DFT results

PBEsol run on SrPdCu2 [R-3m, #166] (remark: doubtful) finished: density of states within about 0.2 eV of the Fermi level = 0.377 states/eV per atom